Simulation summary

[PBE] Pd2NiSi6 [I4/mmm], on the lattice of Co2NiSi6: electronic DOS in a window of about ±0.2 eV centered on the Fermi energy = 0.279 states/eV per atom
[optB88-vdW] LaPd2Ge2 [I4/mmm, no. 139], -4.5% uniaxial deformation along [001]: electronic DOS in a window of about ±0.2 eV centered on the Fermi energy = 0.482 states/eV per atom, E(ε) − E(0) = 9.869 meV/atom, uniaxial stress σ (positive in tension) = -3.529 GPa
[SCAN] TaAl3 [I4/mmm, no. 139], constrained to the NiAl3 lattice: electronic DOS in a window of about ±0.2 eV centered on the Fermi energy = 0.121 states/eV per atom
[r2SCAN] AlSb [P4/mmm, no. 123]: electronic DOS in a window of about ±0.2 eV centered on the Fermi energy = 0.519 states/eV per atom, mean Fermi velocity ⟨v_F⟩ = 13.22 10⁵ m/s
[LDA] SnGaGe2 [Pmm2, no. 25] (remark: doubtful: the k-mesh, or the interpolation on it, may be too coarse): electronic DOS in a window of about ±0.2 eV centered on the Fermi energy = 0.384 states/eV per atom
[RPBE] Co3Fe [P-6m2, no. 187]: electronic DOS in a window of about ±0.2 eV centered on the Fermi energy = 1.042 states/eV per atom, mean Fermi velocity ⟨v_F⟩ = 2.561 10⁵ m/s, spin polarisation near the Fermi level = -64.38 %, highest spin moment of any atom = 2.471 μ_B
[r2SCAN+rVV10] TaPtS4 [P2/m, no. 10], at 1 GPa: electronic DOS in a window of about ±0.2 eV centered on the Fermi energy = 0.547 states/eV per atom
[r2SCAN] TiMo [Cmmm]: electronic DOS in a window of about ±0.2 eV centered on the Fermi energy = 1.121 states/eV per atom, mean Fermi velocity ⟨v_F⟩ = 4.603 10⁵ m/s
[PBEsol] ScCd3 [Fm-3m, no. 225], at 3 GPa: electronic DOS in a window of about ±0.2 eV centered on the Fermi energy = 0.371 states/eV per atom, mean Fermi velocity ⟨v_F⟩ = 6.871 10⁵ m/s
[PBEsol] body-centered cubic Nb: electronic DOS in a window of about ±0.2 eV centered on the Fermi energy = 1.551 states/eV per atom, mean Fermi velocity ⟨v_F⟩ = 5.510 10⁵ m/s
[r2SCAN] β-CoAl: electronic DOS in a window of about ±0.2 eV centered on the Fermi energy = 0.355 states/eV per atom, mean Fermi velocity ⟨v_F⟩ = 3.290 10⁵ m/s
[LDA] YAu2Tl [Fm-3m]: electronic DOS in a window of about ±0.2 eV centered on the Fermi energy = 0.452 states/eV per atom, mean Fermi velocity ⟨v_F⟩ = 8.416 10⁵ m/s
[PBE] HfWC2 [P4/mmm, no. 123]: electronic DOS in a window of about ±0.2 eV centered on the Fermi energy = 0.360 states/eV per atom, mean Fermi velocity ⟨v_F⟩ = 7.581 10⁵ m/s, Hill shear modulus = 198.9 GPa, Hill Young's modulus E_H = 487.9 GPa, C11 = 531.2 GPa, C12 = 236.7 GPa
[PBE] RuNbSe4 [P-6m2, no. 187]: electronic DOS in a window of about ±0.2 eV centered on the Fermi energy = 0.802 states/eV per atom
[PBE] Zr2TaNbN4 [P-6m2, no. 187], +0.75% (11-20) biaxial strain: electronic DOS in a window of about ±0.2 eV centered on the Fermi energy = 0.389 states/eV per atom, E(ε) − E(0) = 2.147 meV/atom, average in-plane normal stress (+ tensile, − compressive) = 4.262 GPa
[r2SCAN] TaNb2C3 [Immm, no. 71], -2% (001) biaxial strain: electronic DOS in a window of about ±0.2 eV centered on the Fermi energy = 0.312 states/eV per atom, E(ε) − E(0) = 19.44 meV/atom, average in-plane normal stress (+ tensile, − compressive) = -14.24 GPa
[r2SCAN] ThPd [Pnma, no. 62], +1.5% biaxial (001) strain at constant perpendicular cell length: electronic DOS in a window of about ±0.2 eV centered on the Fermi energy = 0.839 states/eV per atom, E(ε) − E(0) = 7.276 meV/atom, average in-plane normal stress (+ tensile, − compressive) = 3.036 GPa
[rSCAN] TiSSe, two-dimensional crystal: electronic DOS in a window of about ±0.2 eV centered on the Fermi energy = 0.206 states/eV per atom
[PBEsol] Cs2PtAuO6 [Fm-3m, no. 225], at 15 GPa: electronic DOS in a window of about ±0.2 eV centered on the Fermi energy = 0.957 states/eV per atom
[PBEsol] Ni2GeSi [Pmm2, no. 25]: electronic DOS in a window of about ±0.2 eV centered on the Fermi energy = 0.311 states/eV per atom, mean Fermi velocity ⟨v_F⟩ = 5.862 10⁵ m/s
[PBE] CaFe2HfO6 [R32, no. 155], at 1.5 GPa: electronic DOS in a window of about ±0.2 eV centered on the Fermi energy = 0.456 states/eV per atom, spin polarisation near the Fermi level = -75.77 %, highest spin moment of any atom = 2.573 μ_B
[PBE] SrZrCo4As4 [C2/m, no. 12], non-spin-polarized: electronic DOS in a window of about ±0.2 eV centered on the Fermi energy = 1.173 states/eV per atom
[PBE] δ-WN [P-6m2]: electronic DOS in a window of about ±0.2 eV centered on the Fermi energy = 0.522 states/eV per atom, mean Fermi velocity ⟨v_F⟩ = 6.943 10⁵ m/s
[PBE] CaSm [R-3m, no. 166]: electronic DOS in a window of about ±0.2 eV centered on the Fermi energy = 4.053 states/eV per atom, mean Fermi velocity ⟨v_F⟩ = 0.881 10⁵ m/s, spin polarisation near the Fermi level = 76.85 %, highest spin moment of any atom = 5.691 μ_B